Calculations on a neutral germanium vacancy defect in orthorhombic SnGeO4 [Cmmm] (24-atom cell, chemical potentials of the pure elements) with DFT-LDA yield a defect formation energy of 12.41 eV.
Calculations on neutral hydrogen in an interstitial position in rhombohedral zinc tin nitride [R3m] (28-atom cell, chemical potentials of the pure elements) with LAK (remark: doubtful: it includes the strain energy of another functional's geometry) yield a defect formation energy of 0.12 eV.
With DFT (PBE), we obtain for a neutral germanium-on-silicon antisite defect in trigonal Sn2Ge5Si [P3m1] (32-atom cell, chemical potentials of the pure elements) (remark: doubtful: it includes the strain energy of another functional's geometry) a defect formation energy of -0.09 eV.
With DFT (PBE), we obtain for a neutral gallium interstitial in monoclinic Ga5AlP6 [Pm] (24-atom cell, chemical potentials of the pure elements) (remark: doubtful: it includes the strain energy of another functional's geometry) a defect formation energy of 4.06 eV.